First-principles data

formula & case & method & remark & E$_{seg}$ relative to a substitutional site in bulk RuAl (negative if bound) [eV] \\
\hline
Al-substituting Ru at the [001] symmetric tilt Σ5 (210) grain boundary in CsCl-type RuAl & substituting for Al 2.1 Å from the boundary plane, one antisite atom per 1.19 nm² & DFT-r2SCAN & not checked against measurements & 0.07 \\